With r2SCAN ΔSCF on r2SCAN+rVV10 geometries, we obtain for a W atom (in F5W; bonded to 5 F, and to 2 O of the surface) of reacted WF6 (split into F5W (on Ga and O) and F (on Ga)) on clean β-Ga2O3(010) surface (surface coverage 0.73 nm⁻²) (remark: not checked against measurements; the surface is metastable, as it has a lower form; other products may be lower; less sure for a transition metal in a compound) an initial-state part of the W 4f7/2 shift (relative to W bonded to 6 F in gaseous WF6) of -0.92 eV.
With r2SCAN ΔSCF on r2SCAN+rVV10 geometries, we obtain for a W atom (in F5W; bonded to 5 F, and to O of the surface) of the adsorbed product of the step O-H* + WF6 → O-WF5* + HF on amorphous Al2O3 with 7.2 OH per nm² (coverage 0.90 per nm²) (remark: not checked against measurements; one small patch, and a learned potential made the glass; the surface is metastable, as it has a lower form; the product may have lower forms; less sure for a transition metal in a compound) an initial-state part of the W 4f7/2 shift (relative to W bonded to 6 F in gaseous WF6) of -1.85 eV.